Simulation summary

With PBEsol on rescaled r²SCAN geometries, we obtain for a free-standing 0.17 nm thick (010) film of PdSi in Pnma (1 atomic layer) (remark: as cut, the layer is separate chains rather than a bonded sheet; partly reconstructed from the ideal cut) a density of states at the Fermi level of 0.910 states/(eV atom).
With PBEsol, we obtain for a single Co adatom on Al(111) with Ta in a quarter of its top layer (remark: the same calculation in r2SCAN+rVV10 missed its lab check on metal adatoms; a lower site may have been missed; the adatom is metastable, as it's lower once it enters or rearranges the surface; functionals disagree on its spin; the added element's arrangement is assumed) an adatom adsorption energy, E_ads = E(slab+atom) − E(slab) − E(atom) of -4.437 eV.